DFT results

wz-AlN:B,La with 8.33% B and 8.33% La as percentages of all cation sites, stress-free, Al₄₀B₄La₄N₄₈ SQS supercell, one configuration; HSE06 (remark: the same calculation in r2SCAN+rVV10 missed its lab check); thickness-extensional coupling factor squared, k_t² 8.1 %